When TiBe5N4 (Pbcm) is calculated with r²SCAN, the bulk modulus is 231 GPa.
When TaRu2Ge (I4/mmm) is calculated with r²SCAN, the shear modulus μ is 90 GPa and the E is 242 GPa.
When the (20-21) face of ReZrSi (P-62m) is calculated with r²SCAN, the specific surface energy is 2.74 J/m2.
When Na2MgAl10O16F2 (P3m1) is calculated with r²SCAN, the formation energy with respect to competing phases is 31 meV atom⁻¹.
Experiment gives GaAsO4 (hexagonal, P3121) a density of 4.2 g/cm³. We ran HSE06 on gallium arsenate (Pnma) and found that its calculated minimum direct energy gap is 4.74 eV, its calculated band gap including spin-orbit coupling is 4.65 eV, its mass density is 5.05 g/cm³ and its formation energy with respect to competing phases is 49 meV atom⁻¹.
When Zr7Sc14Ba4C14 (P-3) is calculated with r²SCAN (remark: the magnetic order is undecided), the maximum on-site magnetic moment is 0.07 μB, the saturation magnetic polarisation J_s is 0.02 T and the magnitude of the spin polarization at the Fermi level is 29 %.
When UY2Ce2O10 (R-3m) is calculated with HSE06, the calculated minimum direct energy gap is 3.10 eV.
As measured, ZnSiAs2 (I-42d) has a smallest direct gap of 2.13 eV (chalcopyrite, 298 K), a band gap of 1.74 eV and a density of 4.7 g/cm³ (chalcopyrite). When chalcopyrite zinc silicon arsenide (I-42d) is calculated with HSE06, the calculated minimum direct energy gap is 1.79 eV, the calculated band gap including spin-orbit coupling is 1.72 eV, the mass density is 4.66 g/cm³ and the formation energy with respect to competing phases is -92 meV atom⁻¹.
When BaRu2As2 (P4/nmm) is calculated with r²SCAN, the bulk modulus is 88 GPa.
When the (03-1) face of ordered Ga0.5Al1.5Te3 (P1) is calculated with r²SCAN+rVV10, the specific surface energy is 0.49 J/m2.
We ran r²SCAN on ordered Sn0.5Si0.5O2 (Cc) and found that its mass density is 5.66 g/cm³ and its cohesive energy per atom is 5.45 eV atom⁻¹.
When MnVP (Pnma) is calculated with r²SCAN+rVV10, the magnetic moment is 0.00 μB/atom.
When lithium gallate (I41/amd) is calculated with a fit to the RPA's screening (on r²SCAN's bands), the range-separation parameter of the model dielectric function is 1.47 Å⁻¹.
We ran HSE06 on Sn2InCuPt2Zr3 (Imm2) and found that its calculated minimum direct energy gap is 1.01 eV and its calculated band gap including spin-orbit coupling is 0.60 eV.
When the (101) face of AlCdSiP3 (P21) is calculated with r²SCAN+rVV10, the specific surface energy is 0.85 J/m2.
When Zn4Sb2Te3 (I41/amd) is calculated with HSE06, the calculated minimum direct energy gap is 0.29 eV and the calculated band gap including spin-orbit coupling is 0.22 eV.